1. molybdenite (molybdenum disulfide) [P63/mmc, no. 194], N_i defect: HSE06 hybrid DFT (remark: a lower state may be missing; this method missed its lab check) transition level ε(0/−1) measured from the VBM 0.69 eV, transition level ε(0/−1) measured down from the CBM 0.76 eV
2. pristine Cu(111), MoCl5 adsorbed, A = 0.88 nm² per cell: optB88-vdW//r²SCAN+rVV10 (remark: not checked against measurements) E_ads of the molecule (negative = bound) -2.68 eV
3. wurtzite AlN co-doped with Li (12.5% of cation sites) and Si (25% of cation sites), zero pressure, one Al30Si12Li6N48 SQS: r²SCAN+rVV10 (remark: not checked against measurements) unit-cell edge length a 3.072 Å, lattice parameter c 4.925 Å
4. β-Ga2O3 [C2/m], vacancy on O's site, fourfold O site, neutral, 1e20 defects/cm³, 300 K, relaxation-time approximation: HSE06 (partly with r²SCAN force constants) + T-matrix and Boltzmann transport (remark: the same calculation in r2SCAN missed its lab check; a lower structure may have been missed; this charge state may not be the stable one) frequency below which phonons carry 50% of the heat 2.1 THz, phonon MFP Λ at κ_cum/κL = 50% 70 nm
5. a-InGaZnO (In:Ga:Zn = 4:1:1), O atom (bonded to 2 In, 1 Ga and 1 Zn; 2.67 Å from the defect) at an O vacancy holding two H (charge +2; as one H on metal and a hydroxyl; the missing O was bonded to 2 In, 1 Ga and 1 Zn; nearest metals In at 1.6 Å, Ga at 2.4 Å, In at 2.5 Å, Zn at 2.8 Å and In at 3.7 Å): r2SCAN meta-GGA (remark: not checked against measurements; a learned potential made the glass; without the cell's charged background, about 0.2 eV higher per unit of positive charge; with the core hole its sign may differ) initial-state contribution to the O 1s binding energy shift from the average over O atoms in the defect-free film 0.58 eV, initial-state O 1s core-level binding energy shift relative to the same atom in the defect-free structure 0.02 eV
6. cubic boron arsenide [F-43m, no. 216], S_As defect, net charge +1 per defect, number density 1 x 10^20/cm^3, scattering by free charge carriers excluded: HSE06 (partly with r²SCAN force constants) + T-matrix and Boltzmann transport (remark: the same calculation in r2SCAN missed its lab check on dopants that give free carriers) phonon thermal conductivity at 300 K with mean free paths limited to 20 nm by boundary scattering 20.9 W m-1 K-1, phonon thermal conductivity at 300 K with mean free paths limited to 100 nm by boundary scattering 64.5 W m-1 K-1, phonon thermal conductivity at 300 K with mean free paths limited to 1000 nm by boundary scattering 162 W m-1 K-1
7. the reaction Ru(CH3NC(CH3)NCH2)* → Ru* + CH3NC(CH3)NCH2* on Al-terminated RuAl(100): RPBE//rev-vdW-DF2 forward activation barrier from the adsorbed reactant 1.35 eV
8. aqueous cleavage of the Ge-H bond of GeH(GeH3)2-H (a cluster model of germanium) by HF2⁻ with NH4⁺, microsolvated by 3 additional H2O, c(preassociated etchant) = 1 mol/L, direct path without an adduct: PBE0-D3(BJ)/SMD//B3LYP-D4 (remark: this method missed its lab check; the change with temperature is unreliable; ωB97M-V's barriers for Ge and SiGe are far above those from measured etch rates) decadic logarithm of the Eyring–Polanyi rate per bond in s⁻¹ at 80 °C with the pre-formed etchant complex at 1 mol dm⁻³ -7.8
9. solution-phase Ge–H scission by HCl (germanium model cluster GeH(GeH3)2–H, water as solvent), microsolvated by 3 additional H2O, c(preassociated etchant) = 1 mol/L, direct path without an adduct: ωB97M-V/SMD//B3LYP-D4 (remark: this method missed its lab check) electronic complexation energy (reactant complex minus separated reactants) -25.5 kJ mol⁻¹, electronic energy of the transition state relative to the separated reactants (Ge-Cl forms, Ge-H breaks and 2 H transfers) 72.4 kJ/mol, electronic energy of the product complex relative to the isolated reactants -28.7 kJ mol⁻¹
10. La,Y-codoped t-Hf0.5Zr0.5O2 (P42/nmc) with 3.12% La and 3.12% Y on the cation sublattice and 1.56% of O sites vacant for charge compensation, zero pressure, one Hf15Zr15LaYO63 SQS: r²SCAN+rVV10 (remark: the tetragonal cell is distorted, and is tetragonal only on average) mean qB(La) 2.14 e, mean qB(Hf) 2.73 e, mean qB(Zr) 2.69 e, mean qB(Y) 2.27 e, mean qB(O) -1.36 e
11. gas-phase reaction Mg(allyl)2 → Mg(allyl) + allyl: PBE0-D3(BJ) (remark: not checked against measurements) bond dissociation enthalpy at 298 K 204.4 kJ mol⁻¹, entropy of reaction at 298 K and 1 bar 169 J/(mol K)
12. O vacancy near the interface of SiO2 on both polar faces of 4H-SiC, 3.8 Å into the amorphous SiO2 from interface 2, the C face, (000-1), of 4H-SiC against SiO2, at a site bonded to 2 Si, Fermi level at the VBM of 4H-SiC, against O2 molecules: HSE06 hybrid DFT (remark: one site in one model; not checked against measurements) defect formation energy in charge state +2 3.54 eV, defect formation energy in charge state +1 5.68 eV, defect formation energy in charge state 0 6.48 eV
13. orthorhombic HfZrO4 (HZO) [Cmmm, no. 65], Cr_Hf defect, using elemental reference phases for the atomic chemical potentials: HSE06 hybrid DFT (remark: a hybrid suits this metal reservoir poorly; not checked against measurements) formation energy (charge -2, Fermi level at VBM) 11.77 eV
14. monoclinic hafnium oxide, N_O defect, charge 0, spin 1/2, on the O site with 3 Hf at a mean 2.08 Å, about C1 symmetry, nucleus: O with 4 Hf at 2.14 to 2.26 Å, 2.95 Å from the atom with the most spin: PBEsol on HSE06 geometries (remark: this charge is never the stable one) a_iso(¹⁷O) -4.10 MHz, oxygen-17 anisotropic hyperfine constant b, defined by A∥ = a + 2b -2.84 MHz, e²qQ/h for ¹⁷O -0.70 MHz, ∫(ρ↑ − ρ↓) dV over the atom's Voronoi cell 0.018 electrons
15. a-InGaZnO (In:Ga:Zn = 5:1:3), Zn atom (bonded to 5 O at 2.04 to 2.23 Å), no defects, quench #2: r²SCAN with semicore states (remark: such values missed their lab check; a learned potential made the glass; the sign means little, as η is near 1) zinc-67 quadrupolar coupling C_Q -13.3 MHz
16. an isolated pair of neutral Y and Cd atoms, lowest electronic state found, relative to the separate atoms: scalar-relativistic Hartree-Fock (remark: not checked against measurements) E_int at R = 0.7 Å 944.0 eV, E_int at R = 0.8 Å 566.9 eV, E_int at R = 0.9 Å 344.6 eV, E_int at R = 1 Å 216.9 eV, E_int at R = 1.1 Å 141.4 eV, E_int at R = 1.2 Å 94.77 eV